DFT results

Formula  Symmetry  Functional  Volume per atom [Å^3/atom]
PbHgS2  P3m1  LDA  29.1